DFT results

DFT-r2SCAN run on Ga4CuAu (P4/mmm) finished: product of resistivity and electron mean free path along the c direction = 12.34 10⁻¹⁶ Ω m²
DFT-r2SCAN run on Al4Ga2PNAs4 (Cm) finished: effective mass of electrons = 0.14 m_e